* trigonal NiCo$_2$Si$_6$ [No. 164], Fe$_\text{Co}$, 25% Fe: RPBE near-Fermi-level density of states (DOS, window half-width ≈ 0.4 eV) 0.321 states/eV per atom
* monoclinic Ge$_3$C$_2$ [No. 8], B$_\text{C}$ (site 3 of 4), 12.5% B: PBE+D3(BJ) near-Fermi-level density of states (DOS, window half-width ≈ 0.4 eV) 0.184 states/eV per atom
* tetragonal Os$_2$ThSi$_2$ [No. 139], Co$_\text{Os}$, 1 in 10: DFT (r2SCAN) near-Fermi-level density of states (DOS, window half-width ≈ 0.4 eV) 0.430 states/eV per atom
* tetragonal Cu$_2$Ni$_2$N [No. 123], Al$_\text{Cu}$, 8.33% Al: DFT (PBEsol) (remark: doubtful) near-Fermi-level density of states (DOS, window half-width ≈ 0.4 eV) 0.571 states/eV per atom
* fluorite-type Ga$_2$Au: DFT (LDA) (remark: doubtful) near-Fermi-level density of states (DOS, window half-width ≈ 0.4 eV) 0.287 states/eV per atom
* trigonal B$_3$N$_2$P [No. 156], Ge$_\text{P}$, 1 in 4: DFT (LDA) near-Fermi-level density of states (DOS, window half-width ≈ 0.4 eV) 0.071 states/eV per atom
* monoclinic SnZrS$_2$Se$_2$ [No. 6], S$_\text{Se}^{×}$ (next to 2 Sn and 1 Zr), 24-atom cell: r2SCAN+rVV10 (remark: doubtful) near-Fermi-level density of states (DOS, window half-width ≈ 0.4 eV) 0.116 states/eV per atom
* MnP-type NiSi [Pnma], Ge substituting for Si, 6.25% Ge: DFT (PBEsol) near-Fermi-level density of states (DOS, window half-width ≈ 0.4 eV) 0.270 states/eV per atom
* cubic Fe$_2$Ta [No. 227]: DFT (PBEsol) near-Fermi-level density of states (DOS, window half-width ≈ 0.4 eV) 1.235 states/eV per atom, spin polarization near the Fermi level -12.53 %, highest spin moment of any atom 1.344 Bohr magnetons
* Si-II: PBE+D3(BJ) (remark: doubtful: the k-mesh, or the interpolation on it, may be too coarse) near-Fermi-level density of states (DOS, window half-width ≈ 0.4 eV) 0.374 states/eV per atom
* tetragonal ZnPtY [No. 107], Cu$_\text{Zn}$, 11.1% Cu: DFT (PBE) near-Fermi-level density of states (DOS, window half-width ≈ 0.4 eV) 0.392 states/eV per atom
* hexagonal CuFeY$_3$ [No. 176]: LDA (VWN) near-Fermi-level density of states (DOS, window half-width ≈ 0.4 eV) 1.025 states/eV per atom, highest spin moment of any atom 0.000 Bohr magnetons